DFT results

Crystal; Case; Theory; Remark; Result
free pair of neutral calcium and bromine atoms; lowest electronic state found, the interaction energy over the bare nuclei's repulsion; scalar-relativistic r2SCAN; not checked against measurements; "screening function at r = 2 Å -0.000253; screening function at r = 2.2 Å -0.000715"
(O2)_i in amorphous In–Ga–Zn–O (In:Ga:Zn = 1:1:2); mean over sites beside voids; HSE06 hybrid DFT; "a learned potential made the glass; not checked against measurements, and a related check on crystals missed"; "charge-state transition level (0/2-) under the CBM 0.55 eV; charge-state transition level (0/1-) under the CBM 0.58 eV; charge-state transition level (1-/2-) under the CBM 0.53 eV"
gas-phase dissociation Si(GeH3)(OMe)3 → Si(GeH3)(OMe)2 + OCH3; -; B2GP-PLYP-D3(BJ)//ωB97X-D3(BJ); not checked against measurements; bond dissociation energy at 0 K 5.05 eV
initially bare β-Si3N4(10-10), after replacing 2.3 N per nm² by 3 F each; reaction N(surface) + 3/2 F2(g) → 3 F(surface) + 1/2 N2(g), 1.32 nm² cell; r2SCAN+rVV10; "not checked against measurements; a rebuilt layer, which a real surface needn't reach"; average reaction energy from zero to this coverage -15.05 eV
diamond cubic Si; nearest-neighbor Ag_Si–H_i pair, charge -1, spin 1/2, about Cs symmetry, nucleus: Si with 4 Si at 2.35 to 2.36 Å, 3.8 Å from the atom with the most spin, mean of 2 alike, the lower in axial coupling's size of 2 such; HSE06 hybrid DFT; "not fully relaxed; the isotropic part lacks core polarization"; "²⁹Si HFC A_xx (principal value of smallest magnitude) -10.1 MHz; ²⁹Si A-tensor principal component of second-largest magnitude -10.4 MHz; largest-magnitude principal value of the ²⁹Si hyperfine tensor -16.2 MHz"
Ti(CH3)2Cp adsorbed on N/Ti-terminated TiN(100); -; rev-vdW-DF2; -; "net Bader charge of the adsorbate -0.14 e; ΔΦ (after minus before adsorption) at one adsorbate per 1.07 nm² -0.06 eV; highest unscaled harmonic adsorbate frequency ω_max 3151 cm^-1"
bare (110) face of molybdenum; "reaction Hf(OtBu)4 → C16H35HfO4* + H* (by C-H scission; Hf(OtBu)4 = tetrakis(tert-butoxo)hafnium), 1.54 nm² cell"; r2SCAN+rVV10; -; "Bader charge on the reacting Mo atom in the transition state 0.25 e; Bader charge on the reacting C atom in the transition state -0.23 e; Bader charge on the reacting H atom in the transition state -0.18 e"
amorphous form of InGaZnO4; "O atom (bonded to 1 In, 1 Ga and 1 Zn; 2.84 Å from the defect) at an O vacancy (charge 0; the missing O was bonded to 2 In and 1 Ga; nearest metals In at 1.9 Å, In at 1.9 Å, Ga at 3.0 Å, In at 3.1 Å and Ga at 3.5 Å)"; LAK on r2SCAN geometries; "such values missed their lab check; a learned potential made the glass"; electric quadrupole coupling constant C_Q of the O-17 nucleus 4.63 MHz